First-principles data

Formula	Space group	Case	Theory	Remark	Result
orthorhombic RhSi	Pnma	vacancy-mediated K diffusion, Si-site species + V_Si pair, cell setting b < a < c, chemical-potential range cut off by elemental precipitation or spontaneous vacancies, stability against other compounds not imposed	RPBE on r²SCAN geometries	the same calculation in r2SCAN missed its lab check; diffusion in real samples may be far faster	activation energy of diffusion with equilibrium vacancies, Rh-rich 1.70 eV; activation energy of diffusion with equilibrium vacancies, Si-rich 3.28 eV
cubic RuTi	Pm-3m	vacancy-mediated Cr diffusion, substitutional on the Ti site, paired with a Ti vacancy, chemical potentials limited by the elemental phases or spontaneous vacancy formation, competing compounds neglected	r²SCAN	this method missed its lab check; an upper bound; diffusion in real samples may be far faster	activation energy of diffusion with equilibrium vacancies, Ru-rich 4.76 eV; activation energy of diffusion with equilibrium vacancies, Ti-rich 6.46 eV
hexagonal MoP	P-6m2	vacancy-mediated Ge diffusion, substitutional on the P site, paired with a P vacancy, chemical potentials limited by the elemental phases or spontaneous vacancy formation, competing compounds neglected	PBEsol on r²SCAN geometries	the same calculation in r2SCAN missed its lab check; diffusion in real samples may be far faster	activation energy of diffusion with equilibrium vacancies, Mo-rich 3.57 eV; activation energy of diffusion with equilibrium vacancies, P-rich 5.09 eV
hexagonal ZrB2	P6/mmm	vacancy-mediated Sc diffusion, substitutional on the Zr site, paired with a Zr vacancy, chemical potentials limited by the elemental phases or spontaneous vacancy formation, competing compounds neglected	RPBE on r²SCAN geometries	the same calculation in r2SCAN missed its lab check; may not be converged with the cell's size; diffusion in real samples may be far faster	activation energy of diffusion with equilibrium vacancies, Zr-rich 10.91 eV; activation energy of diffusion with equilibrium vacancies, B-rich 7.92 eV
cubic Al3Sc	Pm-3m	vacancy-mediated Y diffusion, Y on an Al site next to an Al vacancy, the lowest-energy complex having Y shifted to Sc's site, μ limits set by elemental references or spontaneous vacancies, other phases excluded	RPBE on r²SCAN geometries	the same calculation in r2SCAN missed its lab check; diffusion in real samples may be far faster	activation energy of diffusion with equilibrium vacancies, Al-rich 2.19 eV; activation energy of diffusion with equilibrium vacancies, Sc-rich 1.61 eV
ScAl	Pm-3m	Cu migration by the vacancy mechanism, on Al's site, paired with a vacancy of Al, rich limits set by the pure elements or spontaneous vacancies, ignoring other compounds	r²SCAN	this method missed its lab check; the whole cell distorts, so it may depend on the cell's size; diffusion in real samples may be far faster	activation energy of diffusion with equilibrium vacancies, Sc-rich 3.15 eV; activation energy of diffusion with equilibrium vacancies, Al-rich 4.14 eV
cubic ZrC	Fm-3m	vacancy-mediated Mg diffusion, substitutional on the Zr site, paired with a Zr vacancy, chemical potentials limited by the elemental phases or spontaneous vacancy formation, competing compounds neglected	r²SCAN	this method missed its lab check; a lower path may be missing; diffusion in real samples may be far faster	activation energy of diffusion with equilibrium vacancies, Zr-rich 10.89 eV; activation energy of diffusion with equilibrium vacancies, C-rich 9.75 eV
orthorhombic TiSi2	Cmcm	vacancy-mediated Fe diffusion, Ti-site substitution plus Ti vacancy, a < c < b cell convention, element-rich limits at the elemental phases or spontaneous vacancy onset, ignoring other compounds	r²SCAN	this method missed its lab check; an upper bound; diffusion in real samples may be far faster	activation energy of diffusion with equilibrium vacancies, Ti-rich 6.85 eV; activation energy of diffusion with equilibrium vacancies, Si-rich 5.44 eV
tetragonal Nb4N3	I4/mmm	vacancy-mediated Mo diffusion, substitutional on the Nb site, paired with a Nb vacancy, chemical potentials limited by the elemental phases or spontaneous vacancy formation, competing compounds neglected	PBEsol on r²SCAN geometries	the same calculation in r2SCAN missed its lab check; diffusion in real samples may be far faster	activation energy of diffusion with equilibrium vacancies, Nb-rich 5.73 eV; activation energy of diffusion with equilibrium vacancies, N-rich 3.70 eV
hexagonal NbSi2	P6_222	vacancy-mediated Ag diffusion, substitutional on the Nb site, paired with a Nb vacancy, chemical potentials limited by the elemental phases or spontaneous vacancy formation, competing compounds neglected	r²SCAN	this method missed its lab check; an upper bound; diffusion in real samples may be far faster	activation energy of diffusion with equilibrium vacancies, Nb-rich 8.52 eV; activation energy of diffusion with equilibrium vacancies, Si-rich 6.92 eV
cubic PtAl2	Fm-3m	vacancy-mediated In diffusion, substitutional on the Al site, paired with an Al vacancy, chemical potentials limited by the elemental phases or spontaneous vacancy formation, competing compounds neglected	optB86b-vdW on r²SCAN geometries	the same calculation in r2SCAN missed its lab check; diffusion in real samples may be far faster	activation energy of diffusion with equilibrium vacancies, Pt-rich 1.73 eV; activation energy of diffusion with equilibrium vacancies, Al-rich 3.06 eV
MoC	P-6m2	Bi migration by the vacancy mechanism, on C's site, paired with a vacancy of C, rich limits set by the pure elements or spontaneous vacancies, ignoring other compounds	optB86b-vdW on r²SCAN geometries	the same calculation in r2SCAN missed its lab check; diffusion in real samples may be far faster	activation energy of diffusion with equilibrium vacancies, Mo-rich 4.84 eV; activation energy of diffusion with equilibrium vacancies, C-rich 5.29 eV
cubic Mo3Si	Pm-3n	vacancy-mediated Cu diffusion, substitutional on the Mo site, paired with a Mo vacancy, chemical potentials limited by the elemental phases or spontaneous vacancy formation, competing compounds neglected	RPBE on r²SCAN geometries	the same calculation in r2SCAN missed its lab check; an upper bound; diffusion in real samples may be far faster	activation energy of diffusion with equilibrium vacancies, Mo-rich 3.61 eV; activation energy of diffusion with equilibrium vacancies, Si-rich 3.21 eV
cubic Ta	Im-3m	vacancy-mediated Y diffusion, substituting for Ta, as a complex with a vacant Ta site	RPBE on r²SCAN geometries	the same calculation in r2SCAN missed its lab check on differences between solutes; may not be converged with the cell's size	activation energy of diffusion with equilibrium vacancies 2.86 eV; diffusion activation energy at constant vacancy concentration -0.09 eV
IrO2	P42/mnm	Zr migration by the vacancy mechanism, on Ir's site, paired with a vacancy of Ir, rich limits set by the pure elements or spontaneous vacancies, ignoring other compounds	optB86b-vdW on r²SCAN geometries	the same calculation in r2SCAN missed its lab check; a structure wasn't relaxed in its final electronic state; diffusion in real samples may be far faster	activation energy of diffusion with equilibrium vacancies, Ir-rich 7.57 eV; activation energy of diffusion with equilibrium vacancies, O-rich 4.73 eV
HfC	Fm-3m	Si migration by the vacancy mechanism, on C's site, paired with a vacancy of C, rich limits set by the pure elements or spontaneous vacancies, ignoring other compounds	r²SCAN	this method missed its lab check; diffusion in real samples may be far faster	activation energy of diffusion with equilibrium vacancies, Hf-rich 3.01 eV; activation energy of diffusion with equilibrium vacancies, C-rich 4.46 eV
cubic RuSi	Pm-3m	vacancy-mediated Cr diffusion, substitutional on the Si site, paired with a Si vacancy, chemical potentials limited by the elemental phases or spontaneous vacancy formation, competing compounds neglected	PBEsol on r²SCAN geometries	the same calculation in r2SCAN missed its lab check; diffusion in real samples may be far faster	activation energy of diffusion with equilibrium vacancies, Ru-rich 3.92 eV; activation energy of diffusion with equilibrium vacancies, Si-rich 4.84 eV